At the r2SCAN+rVV10 level, CsPO2S (P-1) shows a calculated electronic band gap of 4.76 eV.

According to DD-RSH-CAM with spin-orbit coupling, Cu2HgSiSe3S (No. 8) has a calculated electronic band gap of 1.40 eV.

According to HSE, Hg2Cd2ZnTe5 (No. 119) has a calculated electronic band gap of 0.87 eV.

According to vdW-DF-cx, SnTe2 (No. 164) has a calculated electronic band gap of 0.00 eV.

At the DD-RSH-CAM with spin-orbit coupling level, Rb5AsS4Br2 (No. 38) shows a calculated electronic band gap of 5.30 eV.

According to HSE, Bi2Ti4O11 (No. 12) has a calculated electronic band gap of 3.57 eV. When Bi2Ti4O11 (monoclinic, C2/c) is measured, the optical gap is 3.24 eV (powder, UV-Vis diffuse reflectance).

According to DD-r2SCANH with spin-orbit coupling, AgCuZnSiTe4 (I-4) has a calculated electronic band gap of 0.72 eV.

At the r²SCAN level, Ba3Hf2O7 (No. 139) shows a calculated electronic band gap of 4.19 eV.